DFT results

formula	symmetry	case	theory	remark	result
SrCa3Sn2	Pmc2_1	hole carriers	r²SCAN + spin-orbit coupling	The undoped crystal's own electrons and holes change the coefficient by 10 μV/K or more up to 10¹⁸ per cm³ at 600 K and up to 10¹⁹ at 900 K, and the second set's often at heavier doping and lower temperature too. Those values, of which some even have their sign reversed, hang on the gap, and on giving electrons and holes the same relaxation time. r2SCAN usually makes a gap too narrow. HSE06 gives these bands a gap of 0.57 eV	Seebeck coefficient at 600 K and a carrier concentration of 1e+18 cm⁻³ 325 uV/K; Seebeck coefficient at 600 K and a carrier concentration of 1e+19 cm⁻³ 348 uV/K; Seebeck coefficient at 600 K and a carrier concentration of 1e+20 cm⁻³ 169 uV/K; Seebeck coefficient at 600 K and a carrier concentration of 1e+21 cm⁻³ 55 uV/K
AgTiVO5	C2/c	electrons	r²SCAN + spin-orbit coupling	-	Seebeck coefficient at 600 K and a carrier concentration of 1e+18 cm⁻³ -646 uV/K; Seebeck coefficient at 600 K and a carrier concentration of 1e+19 cm⁻³ -449 uV/K; Seebeck coefficient at 600 K and a carrier concentration of 1e+20 cm⁻³ -261 uV/K; Seebeck coefficient at 600 K and a carrier concentration of 1e+21 cm⁻³ -108 uV/K
ScInSe3	Cmc2_1	hole carriers	HSE06 + spin-orbit coupling	-	Seebeck coefficient at 600 K and a carrier concentration of 1e+18 cm⁻³ 555 uV/K; Seebeck coefficient at 600 K and a carrier concentration of 1e+19 cm⁻³ 358 uV/K; Seebeck coefficient at 600 K and a carrier concentration of 1e+20 cm⁻³ 176 uV/K; Seebeck coefficient at 600 K and a carrier concentration of 1e+21 cm⁻³ 63 uV/K
InTaO4	C2/m	hole carriers	r²SCAN + spin-orbit coupling	-	Seebeck coefficient at 600 K and a carrier concentration of 1e+18 cm⁻³ 785 uV/K; Seebeck coefficient at 600 K and a carrier concentration of 1e+19 cm⁻³ 587 uV/K; Seebeck coefficient at 600 K and a carrier concentration of 1e+20 cm⁻³ 389 uV/K; Seebeck coefficient at 600 K and a carrier concentration of 1e+21 cm⁻³ 198 uV/K
glaserite-type K3LuV2O8	-	n-type conduction	r²SCAN + spin-orbit coupling	-	Seebeck coefficient at 600 K and a carrier concentration of 1e+18 cm⁻³ -721 uV/K; Seebeck coefficient at 600 K and a carrier concentration of 1e+19 cm⁻³ -523 uV/K; Seebeck coefficient at 600 K and a carrier concentration of 1e+20 cm⁻³ -328 uV/K; Seebeck coefficient at 600 K and a carrier concentration of 1e+21 cm⁻³ -152 uV/K
CaB12H12	C2/c	hole carriers	r²SCAN + spin-orbit coupling	The holes are so heavy that they may hop rather than move in bands, which the calculation assumes	Seebeck coefficient at 600 K and a carrier concentration of 1e+18 cm⁻³ 819 uV/K; Seebeck coefficient at 600 K and a carrier concentration of 1e+19 cm⁻³ 621 uV/K; Seebeck coefficient at 600 K and a carrier concentration of 1e+20 cm⁻³ 423 uV/K; Seebeck coefficient at 600 K and a carrier concentration of 1e+21 cm⁻³ 229 uV/K
Mg2TeS	I-42d	n-type conduction	r²SCAN + spin-orbit coupling	-	Seebeck coefficient at 600 K and a carrier concentration of 1e+18 cm⁻³ -532 uV/K; Seebeck coefficient at 600 K and a carrier concentration of 1e+19 cm⁻³ -341 uV/K; Seebeck coefficient at 600 K and a carrier concentration of 1e+20 cm⁻³ -177 uV/K; Seebeck coefficient at 600 K and a carrier concentration of 1e+21 cm⁻³ -55 uV/K
BaAg2SnSe3S	P1	n-type conduction	r²SCAN + spin-orbit coupling	The undoped crystal's own electrons and holes change the coefficient by 10 μV/K or more up to 10¹⁸ per cm³ at 600 K and up to 10¹⁹ at 900 K, and the second set's often at heavier doping and lower temperature too. Those values hang on the gap, and on giving electrons and holes the same relaxation time. r2SCAN usually makes a gap too narrow. HSE06 gives these bands a gap of 0.98 eV	Seebeck coefficient at 600 K and a carrier concentration of 1e+18 cm⁻³ -422 uV/K; Seebeck coefficient at 600 K and a carrier concentration of 1e+19 cm⁻³ -244 uV/K; Seebeck coefficient at 600 K and a carrier concentration of 1e+20 cm⁻³ -104 uV/K; Seebeck coefficient at 600 K and a carrier concentration of 1e+21 cm⁻³ -67 uV/K
MgGa2SiN4	I-42m	electrons	HSE06 + spin-orbit coupling	-	Seebeck coefficient at 600 K and a carrier concentration of 1e+18 cm⁻³ -427 uV/K; Seebeck coefficient at 600 K and a carrier concentration of 1e+19 cm⁻³ -235 uV/K; Seebeck coefficient at 600 K and a carrier concentration of 1e+20 cm⁻³ -84 uV/K
CuMg2AlSe4	I-42m	holes	r²SCAN + spin-orbit coupling	-	Seebeck coefficient at 600 K and a carrier concentration of 1e+18 cm⁻³ 818 uV/K; Seebeck coefficient at 600 K and a carrier concentration of 1e+19 cm⁻³ 620 uV/K; Seebeck coefficient at 600 K and a carrier concentration of 1e+20 cm⁻³ 423 uV/K; Seebeck coefficient at 600 K and a carrier concentration of 1e+21 cm⁻³ 235 uV/K
Ge4TeSe3	R3m	hole carriers	HSE06 + spin-orbit coupling	-	Seebeck coefficient at 600 K and a carrier concentration of 1e+18 cm⁻³ 20 uV/K; Seebeck coefficient at 600 K and a carrier concentration of 1e+19 cm⁻³ 246 uV/K; Seebeck coefficient at 600 K and a carrier concentration of 1e+20 cm⁻³ 166 uV/K; Seebeck coefficient at 600 K and a carrier concentration of 1e+21 cm⁻³ 65 uV/K
K2ZnTe2	Ibam	n-type conduction	r²SCAN + spin-orbit coupling	-	Seebeck coefficient at 600 K and a carrier concentration of 1e+18 cm⁻³ -586 uV/K; Seebeck coefficient at 600 K and a carrier concentration of 1e+19 cm⁻³ -388 uV/K; Seebeck coefficient at 600 K and a carrier concentration of 1e+20 cm⁻³ -199 uV/K; Seebeck coefficient at 600 K and a carrier concentration of 1e+21 cm⁻³ -78 uV/K
Cs3IO5	Cmcm	electrons	HSE06 + spin-orbit coupling	-	Seebeck coefficient at 600 K and a carrier concentration of 1e+18 cm⁻³ -509 uV/K; Seebeck coefficient at 600 K and a carrier concentration of 1e+19 cm⁻³ -313 uV/K; Seebeck coefficient at 600 K and a carrier concentration of 1e+20 cm⁻³ -136 uV/K; Seebeck coefficient at 600 K and a carrier concentration of 1e+21 cm⁻³ -42 uV/K
lanarkite (Pb2O(SO4))	-	n-type conduction	HSE06 + spin-orbit coupling	-	Seebeck coefficient at 600 K and a carrier concentration of 1e+18 cm⁻³ -550 uV/K; Seebeck coefficient at 600 K and a carrier concentration of 1e+19 cm⁻³ -353 uV/K; Seebeck coefficient at 600 K and a carrier concentration of 1e+20 cm⁻³ -170 uV/K; Seebeck coefficient at 600 K and a carrier concentration of 1e+21 cm⁻³ -48 uV/K
CaAg2MgF6	P2_1/c	hole carriers	HSE06 + spin-orbit coupling	The holes are so heavy that they may hop rather than move in bands, which the calculation assumes	Seebeck coefficient at 600 K and a carrier concentration of 1e+18 cm⁻³ 874 uV/K; Seebeck coefficient at 600 K and a carrier concentration of 1e+19 cm⁻³ 675 uV/K; Seebeck coefficient at 600 K and a carrier concentration of 1e+20 cm⁻³ 477 uV/K; Seebeck coefficient at 600 K and a carrier concentration of 1e+21 cm⁻³ 279 uV/K
AlVO4	P-1	hole carriers	r²SCAN + spin-orbit coupling	The holes are so heavy that they may hop rather than move in bands, which the calculation assumes	Seebeck coefficient at 600 K and a carrier concentration of 1e+18 cm⁻³ 753 uV/K; Seebeck coefficient at 600 K and a carrier concentration of 1e+19 cm⁻³ 555 uV/K; Seebeck coefficient at 600 K and a carrier concentration of 1e+20 cm⁻³ 356 uV/K; Seebeck coefficient at 600 K and a carrier concentration of 1e+21 cm⁻³ 158 uV/K